Simulation summary

1. RaLa2Fe2O7 [I4/mmm, #139]: HSE06 calculated smallest valence-to-conduction band separation at the same k-point 3.79 eV, calculated Eg (with SOC) 3.71 eV
2. AgInBi [F-43m, #216]: r2SCAN+rVV10 electronic density of states at the Fermi level N(EF) 0.47 per eV per atom
3. HfTi2B4 [Immm, #71]: r2SCAN (remark: metallic, and in good metals electrons carry most of the heat) B/G 1.04, P-wave velocity VP 8.49 km s⁻¹, shear-wave speed cs 5.51 km s⁻¹, average elastic wave velocity vm 6.05 km s⁻¹, characteristic Debye temperature Θ 827 K, κph,min 2.3 W/m·K
4. YGe [Cmcm, #63]: r2SCAN B0 82 GPa
5. Mg6PdBi3 [P2_1/m, #11]: r2SCAN+rVV10 E_form -0.24 eV per atom
6. CuMg2F6 [P42/mnm]: r2SCAN density of states effective mass for electrons 41 mₑ, electron effective density of states (Nc) at 300 K 6.6e+21 cm⁻³, CB1–CB2 separation within the CBM spin channel 0.00 eV, mh* (DOS) 43 mₑ, hole effective density of states (Nv) at 300 K 7.1e+21 cm⁻³, separation of the two highest valence bands in the VBM spin channel 0.00 eV
7. ScPd2Al3 [P6/mmm, #191]: r2SCAN absolute value of the nuclear quadrupole coupling constant of palladium 3.39 MHz, highest nuclear quadrupole resonance frequency of palladium 1.02 MHz, Vzz at the Al nucleus 2.22 ×10²¹ V/m², ηQ(Al) 0.88, absolute value of the nuclear quadrupole coupling constant of aluminum 7.86 MHz, highest nuclear quadrupole resonance frequency of aluminum 2.12 MHz
8. AuIrSe2 [R-3m, #166]: r2SCAN modulus of rigidity (G) 30.9 GPa, Young's modulus 84.5 GPa, Poisson ratio (ν) 0.37, ρ_calc 10.2 g/cm³, hydrostatic bulk modulus 99.6 GPa, universal elastic anisotropy index 2.9